barium carbonate (space group C2/m, No. 12) was studied in DFT (PBEsol), where its minimum distance from Ba to any other atom equals 2.630 Å.